compound, system, functional, remark, reaction energy (each species adsorbed separately) [eV]
adsorbed N2O → adsorbed NO + adsorbed N on Rh(111) bearing 2.5 Me-amd ligands per nm², "1.57 nm² cell, Me-amd: N,N'-dimethylacetamidinate", rev-vdW-DF2, not checked against measurements, -1.86